| crystal | symmetry | case | functional | remark | result |
|---|---|---|---|---|---|
| Al<sub>2</sub>O<sub>3</sub>(0001) (α phase, clean surface) | - | ordered monolayer of the sulfonic acid C10H5F17O3S (R-SO3H → RSO3* + H*, R = 1H,1H,2H,2H-perfluorodecyl, H* on a surface anion) | r²SCAN+rVV10 on rev-vdW-DF2 geometries | this kind of calculation missed its lab check; at one density or more, a surface atom has sunk, which raises the work function, and another form may be as low | most stable coverage by energy per molecule (among 2.04, 2.56 and 3.41) 2.04 molecules/nm² |
| MgO | - | Nb substituting for Mg, defects of charge +3, ignoring scattering from mobile carriers | HSE06 (partly with r²SCAN force constants) + T-matrix and Boltzmann transport | the same calculation in r2SCAN missed its lab check on dopants that give free carriers; the defect's scattering is probably a little low | lattice contribution to the thermal conductivity at 300 K with 1 × 10¹⁷ defects per cm³ 54.8 W/m·K; phononic thermal conductivity at 300 K with 1 × 10¹⁸ defects per cubic centimeter 54.5 W/m·K; κ<sub>L</sub> at 300 K with 1 × 10¹⁹ defects/cm³ 51.8 W/m·K; lattice heat conductivity for 1 × 10²⁰ defects per cubic centimetre at 300 K 37.7 W/m·K; phonon thermal conductivity at 300 K and a defect density of 1 × 10²¹ cm⁻³ 17.1 W/m·K |
| CH<sub>3</sub>C(CH<sub>2</sub>)CH<sub>3</sub>/Cu(111) | - | - | detailed balance with unit sticking on r²SCAN+rVV10//rev-vdW-DF2 | the same calculation in rev-vdW-DF2 missed its lab check on binding energies | log10(k<sub>des</sub>/s⁻¹) at 200 °C 8.7; log10(k<sub>des</sub>/s⁻¹) at 300 °C 9.9; log10(k<sub>des</sub>/s⁻¹) at 400 °C 10.7 |
| isolated neutral C–Al atom pair | - | positive sign corresponds to δ+ on Al, lowest electronic state obtained | scalar-relativistic r²SCAN | - | dipole moment at a separation of 0.7 Å 2.21 D; dipole moment at a separation of 0.8 Å 2.33 D; dipole moment at a separation of 0.9 Å 2.42 D; dipole moment at a separation of 1 Å 2.51 D; dipole moment at a separation of 1.1 Å 2.70 D; dipole moment at a separation of 1.2 Å 2.99 D |
| conversion of the SiH<sub>2</sub>OC(CH<sub>3</sub>)(CHC(CH<sub>3</sub>)(O)) adsorbate to acetylacetonate and SiH<sub>2</sub> adspecies at the Si-terminated (111) face of NiSi<sub>2</sub> | - | acac: acetylacetonate | r²SCAN+rVV10//rev-vdW-DF2 | not checked against measurements | reaction energy relative to isolated adsorbed species, without coadsorbate interactions 0.70 eV |
| cubic HfO<sub>2</sub> (111) slab model (space group P-43m, 5 cation layers, no substrate) | - | at -1.5% biaxial strain, bare, held to its symmetry | one-shot HSE06 on r²SCAN+rVV10 orbitals and geometries | not checked against measurements | energy of the equally strained parent crystal relative to the unstrained bulk monoclinic (P21/c) phase 196.9 meV per cation |
| gaseous VS2 | - | name: vanadium disulfide | binary-encounter-Bethe (BEB) theory on Hartree-Fock orbitals with an ωB97M-V threshold | not checked against measurements; its ionization threshold is unsure; Hartree-Fock's electronic state may differ from DFT's | σ<sub>ion</sub> (total, electron impact, 70 eV) 10.6 Å²; σ<sub>ion</sub> (total, electron impact, 100 eV) 10.1 Å²; σ<sub>ion</sub> (total, electron impact, 200 eV) 7.81 Å²; σ<sub>ion</sub> (total, electron impact, 500 eV) 4.53 Å²; σ<sub>ion</sub> (total, electron impact, 1000 eV) 2.74 Å² |
| C15 ScAl<sub>2</sub> | Fd-3m | (111) single crystal, in-plane transport perpendicular to [10-1], fully diffuse surface scattering (p = 0) | r²SCAN + a Boltzmann size-effect model | not checked against measurements; its bulk resistivity comes from a calculation that missed its lab check | 295 K resistivity of a square nanowire, 5 nm × 5 nm cross-section 44.0 micro-ohm cm; 295 K resistivity of a square nanowire, 10 nm × 10 nm cross-section 29.7 micro-ohm cm; 295 K resistivity of a square nanowire, 20 nm × 20 nm cross-section 22.5 micro-ohm cm |
| amorphous MoO<sub>3</sub> slab with a surface OH density of 4.1 per nm², modeling the native oxide on molybdenum | - | reaction O-H* + Ru(tmm)(CO)3 → O-Ru(CO)3(tmm·H)* (Ru(tmm)(CO)3 = tricarbonyl(trimethylenemethane)ruthenium) at a full inhibitor layer of (dimethylamino)trimethylsilane (bound by SiMe3(NMe2) + H* → SiC3H9* + C2H7N; 2.7 per nm²), 1.46 nm² supercell, gas pressure 10 Pa | transition-state theory on r²SCAN+rVV10 | not checked against measurements; a higher saddle may lie on the way; a surface atom is drawn up, over an unknown barrier; an unconfirmed saddle; one patch of a glass that a learned potential made; the product can fall back, so it assumes a further step that takes 1 s; with estimated vibrations | log10 of the net rate per site in s⁻¹ at 150 °C, for this reaction in the absence of competing ones -13.3; log10 of the net rate per site in s⁻¹ at 250 °C, for this reaction in the absence of competing ones -13.2; log10 of the net rate per site in s⁻¹ at 350 °C, for this reaction in the absence of competing ones -13.3 |
| transition-state structure for vapor-phase formation of Si(OCH<sub>3</sub>)<sub>2</sub>(CH<sub>2</sub>CH<sub>2</sub>CH<sub>3</sub>)(OSiH<sub>2</sub>OSiH<sub>2</sub>OSiH<sub>2</sub>OCH<sub>3</sub>) from Si(OCH<sub>3</sub>)<sub>3</sub>(CH<sub>2</sub>CH<sub>2</sub>CH<sub>3</sub>) and cyclo-(OSiH<sub>2</sub>OSiH<sub>2</sub>OSiH<sub>2</sub>) | - | singlet path, step 2 of 2; second reactant: a molecular model of a siloxane ring of three Si; surface modeled: silica | ωB97X-D3(BJ) | - | Si-O distance (shorter bond that the reaction breaks) 1.84 Å; Si-O Mayer bond order (shorter bond that the reaction breaks) 0.67; Si-O distance (longer bond that the reaction breaks) 1.86 Å; Si-O Mayer bond order (longer bond that the reaction breaks) 0.64; silicon–oxygen distance of the shorter bond formed during the reaction 1.74 Å; bond order from Mayer analysis of the shorter Si–O bond formed on going from reactants to products 0.82 |
| isolated Cu adatom on Ta(110) under 1.5% biaxial compressive strain | - | - | transition-state theory on PBEsol with r²SCAN+rVV10's prefactor | not checked against measurements | adatom hop rate per path along the easy diffusion direction at 25 °C 4.2e+06 s⁻¹; adatom hop rate per path along the easy diffusion direction at 100 °C 5.3e+07 s⁻¹; adatom hop rate per path along the easy diffusion direction at 250 °C 9.6e+08 s⁻¹; adatom hop rate per path along the easy diffusion direction at 400 °C 4.8e+09 s⁻¹ |
| bimolecular gas-phase exchange MoF<sub>5</sub> + SiH<sub>2</sub>Cl<sub>2</sub> → MoClF<sub>4</sub> + SiH<sub>2</sub>ClF | - | - | ωB97X-D3(BJ) | - | entropy of reaction at 298 K and 1 bar -1.9 J/(mol K); ΔZPVE from reactants to products 2.0 kJ/mol |
| Si | - | Al interstitial defect, charge +2, spin 1/2, about Td symmetry, nucleus: Si with 4 Si at 2.35 to 2.36 Å, 9.73 Å from the atom with the most spin, mean of 12 alike | r²SCAN on HSE06 geometries | the isotropic part lacks core polarization | A<sub>iso</sub>(²⁹Si) -2.69 MHz; ²⁹Si anisotropic hyperfine parameter b (with A∥ = a + 2b) -0.31 MHz |
| bare (0001) face of ruthenium | - | RuO4 adsorbed on a full inhibitor layer of thiophene (bound by thiophene → C4H4S*; 2.5 per nm²), simulation cell cross-section 1.57 nm² | rev-vdW-DF2//r²SCAN+rVV10 | not checked against measurements | E<sub>ads</sub> of the molecule (negative = bound) -2.57 eV |
| aqueous conversion of [Cu(H2PO2)(H2O)5]⁺ (octahedral, doublet, ligand bound by 1 O) to [Cu(H2PO2)(H2O)3]⁺ (square planar, doublet, ligand bound by 1 O) | - | balanced by liquid water; ligand, in any protonation state: hypophosphite | r²SCAN-D4/SMD//B3LYP-D4 with no outer waters | not checked against measurements | ΔG° at 25 °C 16.4 kJ/mol |
| ZnGaInO<sub>4</sub> | P2/m | P substituting for O, Ga and Zn ordered in rows, charge 0, spin 1/2, on the O site with 2 Ga and 2 Zn at a mean 2.03 Å, about Cs symmetry, nucleus: Zn with 4 O at 1.92 to 2.04 Å and 1 P at 2.42 Å, 2.42 Å from the atom with the most spin | DFT-HSE06 | this charge is never the stable one | eQV_zz/h (⁶⁷Zn) -9.05 MHz; asymmetry parameter η 0.18; net spin within the atom's Voronoi cell 0.080 electrons; s-projected spin magnetization within the atom's PAW sphere 0.005 electrons; site-projected net spin of p character (PAW sphere) 0.010 electrons; d-orbital spin population in the atom's PAW sphere 0.040 electrons |